DFT results

Task: estimate the r2SCAN+D3(BJ)-ATM result for the neutral Csᵢ defect in trigonal Cs1 F6 Hg1 Sc1 [P312, trigonal] (simulation box of 27 atoms) (remark: doubtful).
Answer: calculated maximum bandgap in the neighbourhood of the Fermi energy 2.211 eV

Q: What does DFT (r2SCAN) give for the neutral As_Sb defect (site 2 of 2) in triclinic As5 Ga7 Sb2 [P1, triclinic] (pure-element reservoirs, 28-atom supercell)?
A: The E_f is -0.53 eV.

Q: What does r2SCAN+D3(BJ)-ATM give for a (0001)-oriented hexagonal Cu1 Pt2 surface [P6₃/mmc, hexagonal] (slab thickness = 6.6 Å)?
A: The surface energy γ is 1.34 J/m2.

Q: What does hybrid DFT (HSE06) give for a (100)-oriented orthorhombic Ag2 Ge1 S1 Se2 surface [Cmc2₁, orthorhombic] (slab thickness = 6.1 Å)?
A: The ionization potential (IP) is 6.10 eV.